Computed values

According to optB88-vdW//rev-vdW-DF2, the reaction Mo(HN(CH3)2)(N(CH3)2)3(NH)* → Mo(N(CH3)2)3(NH)* + HN(CH3)2* on Mo/N-terminated β-Mo2N(001) (remark: this method puts whole depositions too far uphill) has a reaction energy at infinite separation of the adsorbed species of -1.05 eV.
At the PBE0-D3(BJ)//ωB97X-D3(BJ) level, the gas-phase dissociation FeF2(CO) → FeF2 + CO (remark: not checked against measurements) shows a bond dissociation energy at 0 K of 0.47 eV.
According to PBEsol ΔSCF on r2SCAN+rVV10 geometries, a surface Ru atom (bonded to 9 Ru, and to O and C of the adsorbate; level with the adsorbate-free surface's top heavy atom; one of 2 alike) beside the adsorbed product of the step W(CO)5* → W(CO)4* + CO* (earlier: W(CO)6 dissociates at its bond to CO) on clean (0001) surface of ruthenium (coverage = 0.99/nm2) (remark: its lab check passed, but had no case like this; the product may have lower forms) has a Ru 3d5/2 core-electron binding energy (CEBE) from E<sub>F</sub> on a scale anchored to one measured line of 279.84 eV and a ruthenium 3d5/2 core-electron binding energy shift (ΔCEBE) from the same level in the substrate of -0.16 eV.
According to rev-vdW-DF2, CH<sub>3</sub>C adsorbed on Ni(111) (periodic surface cell of 0.85 square nanometres) (remark: not checked against measurements) has a mean reaction energy per adsorbate for forming the adlayer from CH<sub>4</sub>(g) and H<sub>2</sub>(g), at 1.2 nm⁻² of 1.25 eV, a mean reaction energy per adsorbate for forming the adlayer from CH<sub>4</sub>(g) and H<sub>2</sub>(g), at 3.5 nm⁻² of 1.25 eV, a mean reaction energy per adsorbate for forming the adlayer from CH<sub>4</sub>(g) and H<sub>2</sub>(g), at 4.7 nm⁻² of 1.25 eV, a mean reaction energy per adsorbate for forming the adlayer from CH<sub>4</sub>(g) and H<sub>2</sub>(g), at 5.9 nm⁻² of 1.29 eV, a mean reaction energy per adsorbate for forming the adlayer from CH<sub>4</sub>(g) and H<sub>2</sub>(g), at 7.1 nm⁻² of 1.34 eV and a mean reaction energy per adsorbate for forming the adlayer from CH<sub>4</sub>(g) and H<sub>2</sub>(g), at 8.3 nm⁻² of 1.40 eV.
According to r2SCAN meta-GGA, an O atom (bonded to 3 Hf at 2.11 to 2.13 Å; 2.7 Å from the defect's centre; 4.3 Å into the amorphous HfO2 from the electrode's outer plane) at H on O's site (2.1 Å into the amorphous HfO2 from the electrode's outer plane) in a stack of junction of amorphous HfO<sub>2</sub> and amorphous SiO<sub>2</sub> between TiN(001) slabs with its oxygen content raised by 1.7 atoms per square nanometer (remark: one small model of the interface) has a q<sub>Bader</sub>(O) in the ground state of -1.34 e and an increase in electron population on the core-hole atom from states within about 1 eV of the Fermi energy of 0.00.
At the transition-state theory on optB88-vdW//r2SCAN+rVV10 level, diethyl disulfide adsorbed on bare TiN(100) slab (1.16 nm² periodic slab model) (remark: not checked against measurements) shows an Arrhenius E<sub>a</sub> for molecular desorption at 250 °C of 1.00 eV, a log10 of the molecular desorption rate constant in s⁻¹ at 150 °C of 5.3, a log10 of the molecular desorption rate constant in s⁻¹ at 250 °C of 7.6, a log10 of the molecular desorption rate constant in s⁻¹ at 350 °C of 9.2 and a log10 of the molecular desorption rate constant in s⁻¹ at 450 °C of 10.2.
According to r2SCAN meta-GGA, a Zn atom (bonded to 4 O; 3.65 Å from the defect) at interstitial H (charge -1; as a hydroxyl; nearest metals Ga at 2.5 Å, In at 2.6 Å, Zn at 2.8 Å, In at 3.0 Å and In at 3.1 Å) in amorphous InGaZnO<sub>4</sub> with a low mass density of 5.24 g cm⁻³ (remark: such values missed their lab check; a learned potential made the glass; metals trap two of the electrons, and in HSE06 such forms are almost never as stable as charge +1) has a C_Q (e²qQ/h) of ⁶⁷Zn of -17.9 MHz and an asymmetry parameter η of the electric field gradient tensor of 0.30.
According to DFT (PBEsol), the Cu(111)/bcc Ta(110) CSL heterointerface containing Ag (one impurity atom per 0.78 nm², near-coincidence match of 14:10 surface cells, in-plane rotation 10.2°, misfit accommodated by straining the tantalum 3.1% and -2.7%) (remark: not checked against measurements; an idealized interface, with no sites tried inside the Ta) has a segregation energy at the most stable site, relative to a substitutional site in bulk Cu (negative = favorable segregation) of -0.18 eV.
According to ωB97M-V//ωB97X-D3(BJ), gaseous Ir(OMe)3 (name: trimethoxoiridium) has a ground-state multiplicity of 1.
At the optB88-vdW//rev-vdW-DF2 level, CHCC adsorbate on TaSi<sub>2</sub>(10-12), Si-terminated (remark: the same calculation in rev-vdW-DF2 missed its lab check; the surface itself rearranges) shows a ΔE<sub>form</sub> (ref. CH<sub>4</sub>(g) and H<sub>2</sub>(g)) of 3.57 eV.
According to PBEsol (partly with r2SCAN force constants) + T-matrix and Boltzmann transport, the point defect F<sub>O</sub> in alpha-Al<sub>2</sub>O<sub>3</sub> in R-3c, No. 167 (q = -1, F relaxed off-site to a vacancy–interstitial-like geometry, no electron–phonon scattering, isotropic average) (remark: the same calculation in r2SCAN missed its lab check on dopants that give free carriers; the defect's scattering is probably a little low) has a lattice thermal conductivity (LTC) with 1 × 10^17 defects/cm^3 at T = 300 K of 36.4 W m⁻¹ K⁻¹, a phonon thermal conductivity at 300 K and a defect density of 1 × 10¹⁸ cm⁻³ of 36.2 W m⁻¹ K⁻¹, a phonon thermal conductivity at 300 K and a defect density of 1 × 10¹⁹ cm⁻³ of 34.2 W m⁻¹ K⁻¹, a κ<sub>L</sub> at 300 K with 1 × 10²⁰ defects/cm³ of 24.4 W m⁻¹ K⁻¹ and a 300 K lattice thermal conductivity at a defect density of 1E21 cm-3 of 10.5 W m⁻¹ K⁻¹.
According to optB88-vdW//rev-vdW-DF2, the bond scission of adsorbed Nb(CH<sub>3</sub>O)<sub>3</sub> that gives Nb(CH<sub>3</sub>O)<sub>2</sub>* and CH<sub>3</sub>O* on the Si-terminated (10-12) surface of NbSi<sub>2</sub> (remark: the same calculation in rev-vdW-DF2 missed its lab check; the surface itself rearranges) has an E<sub>TS</sub> − E<sub>IS</sub>, with the adsorbed reactant as initial state of 0.22 eV.
At the ωB97M-V//r2SCAN+rVV10 level, the reaction Ga* + F* + Ga(NMe2)3(g) → Ga(NMe2)* + GaF(NMe2)2(g) at a top Ga atom (originally bonded to 3 F and 2 O) on β-Ga<sub>2</sub>O<sub>3</sub>(010) slab with a fluorinated surface holding 11.6 F per nm² (in-plane supercell area: 1.37 nm2) (remark: not checked against measurements; the surface is metastable, as it has a lower form) shows a ΔE<sub>uptake</sub> of the ligand of -1.24 eV.
According to HSE06 on r2SCAN+rVV10 geometries, antipolar orthorhombic (Pbca) ZrO<sub>2</sub> doped with 6.25 cat.% Gd, charge-compensated by oxygen vacancies on 1.56% of the O sites (polar-phase (111) in-plane lattice, ε<sub>∥</sub> = -1%, this phase in its lowest-energy epitaxial orientation, single quasirandom Zr<sub>30</sub>Gd<sub>2</sub>O<sub>63</sub> supercell) (remark: not checked against measurements) has an energy difference from the polar Pca2_1 film, E − E<sub>film</sub>(Pca2_1) of 0.1 meV per formula unit.
At the ωB97M-V//PBE0-D3(BJ) level, the gas-phase reaction WO2Et2 → WO2Et + Et shows a reaction enthalpy for bond cleavage at 298 K of 307.3 kJ mol⁻¹, a ΔG<sub>rxn</sub> at 298 K and 1 bar of 254 kJ mol⁻¹, a ΔG<sub>rxn</sub> at 500 K and 1 bar of 216 kJ mol⁻¹ and a ΔG<sub>rxn</sub> at 700 K and 1 bar of 178 kJ mol⁻¹.
According to RPBE//rev-vdW-DF2, *SiH<sub>3</sub>Cl → *SiH<sub>3</sub> + *Cl on Mo<sub>5</sub>Si<sub>3</sub>(110) (Si-terminated) (remark: a lower path, on which other bonds change too, may exist; it probably has a faster way to split) has an E<sub>TS</sub> − E<sub>IS</sub>, with the adsorbed reactant as initial state of 1.21 eV and a transition-state energy referenced to the vapor-phase reactant of 0.66 eV.
According to r2SCAN-D4/SMD//B3LYP-D4 with 12 explicit outer waters, the aqueous-phase reaction [Hf(OH)<sub>2</sub>(H<sub>2</sub>O)<sub>6</sub>]²⁺ + C<sub>2</sub>H<sub>4</sub>O<sub>2</sub> → [Hf(C<sub>2</sub>H<sub>3</sub>O<sub>2</sub>)(OH)(H<sub>2</sub>O)<sub>4</sub>]²⁺ + 3 H<sub>2</sub>O (ligand, in any protonation state: acetate) (remark: not checked against measurements, and ωB97M-V/SMD's mean absolute error on binding constants is 1.8 log units) has a decadic logarithm of K<sub>eq</sub> at 25 °C of 4.2.
According to RPBE//rev-vdW-DF2, the transfer of SiCl<sub>3</sub> from adsorbed cyclo[C(CH<sub>2</sub>CH<sub>3</sub>)(SiCl<sub>3</sub>)CHCHCHCH] to the Si-terminated (111) face of NiSi<sub>2</sub> to leave an adsorbed EtCp ligand (remark: not checked against measurements) has a reaction energy at infinite separation of the adsorbed species of -0.88 eV.
At the HSE06 hybrid DFT level, the (V<sub>Ga</sub>–Si<sub>Ga</sub>) defect complex in GaN (charge +1, spin 3/2, about C1 symmetry, nucleus: Ga with 4 N at 1.93 to 1.94 Å, 1.94 Å from the atom with the most spin) (remark: a state with opposed spins is lower; the ground state is unsure; the isotropic part lacks core polarization) shows an A<sub>iso</sub>(⁶⁹Ga) of -32.5 MHz and a b(⁶⁹Ga) (axial hf term, A∥ = a + 2b) of 1.04 MHz.
At the r2SCAN+rVV10 level, lone zinc adatom on suspended monolayer graphene with a subnanometre pore of one missing C6 ring, its 6 rim atoms replaced by nitrogen (at the site where it adsorbs) (remark: this method missed its lab check) shows a distance of the atom from the monolayer mid-plane of 0.00 Å.
According to rev-vdW-DF2, the surface step RhCl(CO)<sub>2</sub>* + AlH<sub>3</sub>* → AlH<sub>3</sub>Cl* + Rh(CO)<sub>2</sub>* on the Al/Rh-terminated (110) face of RhAl (remark: further bonds break past the saddle) has a d<sub>TS</sub>(Rh-Cl), breaking bond of 2.50 Å, a length of the forming Cl-Al bond in the transition state of 3.39 Å, an absolute value of the transition-state imaginary frequency, frozen slab of 32 cm⁻¹, a net atomic Bader charges summed over the adsorbate in the transition state of -0.98 e and a zero-point vibrational energy correction to the forward reaction barrier of 0.02 eV.
According to HSE06 hybrid DFT, the (N<sub>i</sub>–H<sub>i</sub>) defect complex in monoclinic HfO<sub>2</sub> (lowest-energy configuration for each charge state) (remark: not checked against measurements) has a lowest eigenvalue of the elastic dipole tensor in charge state 0 (positive for lattice expansion) of 0.3 eV, a middle principal value of the elastic dipole tensor P<sub>ij</sub> at q = 0 (positive = expands the crystal) of 4.6 eV and a largest principal value of the elastic dipole tensor in charge state 0 (positive for lattice expansion) of 11.1 eV.
At the scalar-relativistic r2SCAN level, an isolated system of one neutral oxygen atom and one neutral niobium atom (lowest state found, a positive value means Nb is the positive end of the dipole) shows a μ at 0.45 Å separation of 1.27 D, a μ at 0.5 Å separation of 1.01 D, a μ at 0.6 Å separation of 1.06 D, a μ at 0.7 Å separation of -0.03 D, a μ at 0.8 Å separation of -4.06 D and a μ at 0.9 Å separation of -3.60 D.
At the r2SCAN+rVV10//rev-vdW-DF2 level, CH<sub>3</sub>CH<sub>2</sub>CH<sub>3</sub>/NiSi(111) with mixed Ni/Si termination (remark: the same calculation in rev-vdW-DF2 missed its lab check on binding energies) shows a ΔG of adsorption at 200 °C and a pressure of 10 Pa, harmonic adsorbate model of 0.71 eV, a ΔG of adsorption at 300 °C and a pressure of 10 Pa, harmonic adsorbate model of 0.92 eV and a ΔG of adsorption at 400 °C and a pressure of 10 Pa, harmonic adsorbate model of 1.12 eV.
At the dielectric-dependent r2SCAN hybrid on r2SCAN geometries level, the perfect screw dislocation in C in Fd-3m (Burgers vector 1/2⟨110⟩, line along ⟨110⟩, core structure: glide set, reconstructed with a double period, dipole array with cores 12 Å apart) (remark: not checked against measurements) shows an E/L (core + elastic) of 3.475 eV/Å.
According to r2SCAN meta-GGA, an O atom (bonded to 2 In and 2 Zn; 2.71 Å from the defect) at interstitial H (charge -1; as H on metal; nearest metals In at 1.8 Å, In at 2.3 Å, Zn at 2.4 Å, Zn at 3.0 Å and Zn at 3.1 Å) in amorphous In-Ga-Zn-O (In:Ga:Zn = 2:1:1) (remark: such values missed their lab check; a learned potential made the glass; usually not the lowest form at this charge) has a NQCC C_Q for ¹⁷O of 2.18 MHz and an asymmetry parameter η of the electric field gradient tensor of 0.45.
At the HSE06 hybrid DFT level, O on N's site in BN in F-43m (charge 0, spin 1/2, about Td symmetry, nucleus: N with 4 B at 1.56 to 1.57 Å, 2.98 Å from the atom with the most spin, mean of 6 alike) (remark: this charge is never the stable one; may not be the lowest state of this charge; not fully relaxed; the cell is far too small for this state) shows an isotropic hyperfine parameter A<sub>iso</sub> of ¹⁴N of 14.6 MHz, an axial part b of the ¹⁴N hyperfine interaction (A∥ = a<sub>iso</sub> + 2b) of -0.02 MHz, a C<sub>Q</sub>(¹⁴N) of -0.03 MHz, a spin-up minus spin-down electron count in the atom's Voronoi cell of 0.004 electrons and a s-orbital spin population in the atom's PAW sphere of 0.004 electrons.
At the rev-vdW-DF2 level, the sublimation Nb4F20(s) → Nb4F20(g) (molecular crystal, space group C2/m, 1 formula unit per primitive cell) (remark: this method missed its lab check on differences between like compounds; probably too high, as the crystal has no thermal expansion or disorder) shows a ΔS<sub>subl</sub> (T = 298 K, P = 1 bar) of 292 J/(mol K).
At the DFT (PBEsol) level, h-BN-like ZnO with 4.17% Sc and 2.08% compensating vacancies on the cation sublattice, constrained to be planar (fully relaxed, single Zn<sub>45</sub>Sc<sub>2</sub>O<sub>48</sub> SQS) shows a unit-cell parameter a of 3.420 Å and a cell parameter c of 4.479 Å.
According to rev-vdW-DF2, Ir(acac)2 adsorbed on the Ir(111) surface (acac: acetylacetonate) has an adsorbate net charge from Bader charge analysis of 0.24 e, a work-function difference between the surface with and without the adsorbate, one adsorbate per 1.61 nm² of -1.54 eV and an upper end of the adsorbate's harmonic vibrational spectrum of 3046 cm⁻¹.
According to HSE06 on r2SCAN geometries, an O atom (bonded to 3 In and 1 Zn; to 2 In and 1 Zn without the defect; 3.26 Å from the defect) at interstitial H (charge -1; as a hydroxyl; nearest metals Zn at 2.3 Å, Ga at 2.3 Å, Zn at 2.6 Å, Zn at 2.7 Å and In at 2.7 Å) in amorphous In-Ga-Zn oxide (In:Ga:Zn = 4:2:3) (remark: such values missed their lab check; a learned potential made the glass; metals trap two of the electrons, and in HSE06 such forms are almost never as stable as charge +1; the sign means little, as η is near 1) has a NQCC C_Q for ¹⁷O of -3.39 MHz.
At the transition-state theory on r2SCAN+rVV10 level, the reaction HfCp(NMe2)3 → Hf(C5H5)(NMe2)2* + NMe2* (HfCp(NMe2)3 = (cyclopentadienyl)tris(dimethylamido)hafnium) at a full inhibitor layer of acetic acid (bound by AcOH → C2H3O2* + ½ H2; 7.4 per nm²), less one molecule per cell, on bare tungsten(110) (A = 1.48 nm², P = 10 Pa) (remark: not checked against measurements; from a constrained structure, not a true saddle; the inhibitors move aside, over an unknown barrier; with estimated vibrations) shows a base-10 logarithm of the Arrhenius A factor for reaction from the adsorbed precursor state in s⁻¹ at 250 °C of 8.2 and a base-10 logarithm of the unimolecular rate constant from the adsorbed state in s⁻¹ at 250 °C of -38.6.